{"formula": "O vacancy decorated with 2 H atoms near the amorphous SiO₂/amorphous InGaZnO₄ interface", "case": "6.3 angstroms inside the InGaZnO₄ (amorphous) from interface 2", "xc": "DFT-HSE06", "remark": "one site in one model; one charge is only metastable; the glass itself may hold the carrier; the passivant doesn't stay bonded at the defect; includes a wider rearrangement of the stack; an unsure charge correction; its depth differs with its charge; this method missed its lab check", "trap energy E_T − E_V for the +4/+2 transition, with respect to the a-InGaZnO₄ valence band [eV]": 2.80}
{"formula": "N substituting for O near the a-Al₂O₃/a-InGaZnO₄ interface", "case": "at a depth of 2.7 Å in amorphous InGaZnO₄ from interface 2, with 1 Ga, 2 In and 1 Zn nearest neighbors", "xc": "HISS", "remark": "one site in one model; the defect moves or rebonds away from this site; not converged with the cell's size; an unsure charge correction; the same calculation in HSE06 missed its lab check", "trap energy E_T − E_V for the +5/+4 transition, with respect to the a-InGaZnO₄ valence band [eV]": 1.63}